Calculated properties

Be on Al's site next to Li on Al's site in wurtzite AlN (P63mc) (charge -1, spin 1, about C1 symmetry, nucleus: Al with 4 N at 1.87 to 1.91 Å, 4.64 Å from the atom with the most spin) was studied in DD-PBE0 on HSE06 geometries, where its quadrupole coupling eQVzz/h of ²⁷Al equals 5.03 MHz and its net spin on the atom (in its Voronoi cell) equals -0.003 electrons.

Within PBEsol on HSE06 geometries, the C_Al-Ga_Al complex in sapphire (Al2O3) (charge +3, spin 1, about C1 symmetry, nucleus: Al with 6 O at 1.82 to 1.99 Å, 1.88 Å from the atom with the most spin) is found to have a quadrupole coupling eQVzz/h of ²⁷Al of -2.30 MHz and a net spin on the atom (in its Voronoi cell) of -0.005 electrons.